Computed values

With SevenNet-0 (machine-learned potential), we obtain for BiPd2BaAs in P4mm (remark: doubtful: it relaxed to a cell whose proportions differ from the given one's by over 8%) a formation energy referenced to the P4/mmm phases of BaPd2As2 and BaPd2Bi2 of -9.524 meV per atom.